the Wannier-Mott model (on r2SCAN's masses and permittivity) predicts that BeZn4S5 [I-4m2] (remark: by the Wannier-Mott model) has a calculated exciton binding energy included in the optical gap of 0.07 eV. the Wannier-Mott model (on r2SCAN's masses and permittivity) predicts that cubic BaSnO3 [Pm-3m] (remark: by the Wannier-Mott model) has a calculated exciton binding energy included in the optical gap of 0.11 eV. the Wannier-Mott model (on r2SCAN's masses and permittivity) gives T2-MgAl2C2 [P-3m1] (remark: by the Wannier-Mott model) a calculated exciton binding energy included in the optical gap of 0.07 eV. the Wannier-Mott model (on r2SCAN's masses and permittivity) gives Ba2SrThTe7 [Imm2] (remark: by the Wannier-Mott model) a calculated exciton binding energy included in the optical gap of 0.04 eV. the Wannier-Mott model (on r2SCAN's masses and permittivity) gives Sn2O3 [P21/c] (remark: by the Wannier-Mott model) a calculated exciton binding energy included in the optical gap of 0.19 eV. the Wannier-Mott model (on r2SCAN's masses and permittivity) gives Zn2MgTe3 [Cc] (remark: by the Wannier-Mott model) a calculated exciton binding energy included in the optical gap of 0.03 eV. the Wannier-Mott model (on r2SCAN's masses and permittivity) predicts that AgMg2GaS4 [I-42m] (remark: by the Wannier-Mott model) has a calculated exciton binding energy included in the optical gap of 0.12 eV. the Wannier-Mott model (on r2SCAN's masses and permittivity) gives Al2MgGeN4 [I-42m] (remark: by the Wannier-Mott model) a calculated exciton binding energy included in the optical gap of 0.16 eV. the Wannier-Mott model (on r2SCAN's masses and permittivity) predicts that LiSnSe2 [Cm] (remark: by the Wannier-Mott model) has a calculated exciton binding energy included in the optical gap of 0.06 eV. the Wannier-Mott model (on r2SCAN's masses and permittivity) gives ZnMg2P2 [P3m1] (remark: by the Wannier-Mott model) a calculated exciton binding energy included in the optical gap of 0.02 eV. the Wannier-Mott model (on r2SCAN's masses and permittivity) predicts that Rb2SnTe5 [I4/mcm] (remark: by the Wannier-Mott model) has a calculated exciton binding energy included in the optical gap of 0.02 eV. the Wannier-Mott model (on r2SCAN's masses and permittivity) predicts that AlSiCN [P3m1] (remark: by the Wannier-Mott model) has a calculated exciton binding energy included in the optical gap of 0.11 eV.